First-principles data

Task: estimate the DFT (PBEsol) result for the band of the symmetric N-C stretch of CH3 bonded to N (3 modes per cell) at the reacting site after the step Zn-O-H* + Hf(NMe2)4 → Zn-O-Hf(NMe2)3* + HNMe2 (earlier: ZnMe2 binds at O-H and loses Me as CH4, then H2O replaces the grafted group's Me with OH, releasing CH4) on α-cristobalite SiO2(101) with 4.9 single silanols per nm² (1.6 nm² cell) (remark: not checked against measurements; the product may have lower forms; rough, from few k-points).
Answer: absolute IR intensity A per cell (E ∥ surface, both directions summed) 280 km/mol